{"formula": "AuMnAs", "sg": "P4/nmm, No. 129", "case": "using the CuMnAs cell parameters", "xc": "r²SCAN+rVV10", "remark": "doubtful", "D(E) averaged from about 0.2 eV below to about 0.2 eV above EF [states/eV per atom]": 0.223}